{"formula": "Mg30ZnMnO32 (magnesium zinc manganese oxide)", "sg": "P4/mmm", "xc": "r2SCAN+U shifted to the HSE06 gap", "direct absorption onset at α = 1 μm⁻¹ [eV]": 5.91, "theoretical offset of the absorption onset above the band gap [eV]": 1.71, "direct absorption onset at α = 10 μm⁻¹ [eV]": 6.69, "optical absorption coefficient for vertical transitions at a wavelength of 589 nm [per μm]": 0.00, "limiting efficiency of a 0.5-micrometre-thick solar cell based on the direct absorption spectrum [%]": 0.0}
{"formula": "intermetallic SrLa2Ni", "sg": "C2/m", "xc": "r²SCAN", "average atomic basin volume of strontium from Bader analysis [Å^3]": 43.8, "average atomic basin volume of lanthanum from Bader analysis [Å^3]": 40.3, "average atomic basin volume of nickel from Bader analysis [Å^3]": 26.9}